DFT (r2SCAN) gives VMoNi4 (space group Pmmn) ((2,2) superlattice) an average distance between Mo and its 12 nearest neighbours of 2.546 angstrom.
DFT (r2SCAN) gives TaMoIr4Co2 (space group C2) ((2,2) superlattice) an average distance between Mo and its 12 nearest neighbours of 2.691 angstrom and an average distance between Ta and its 12 nearest neighbours of 2.708 angstrom.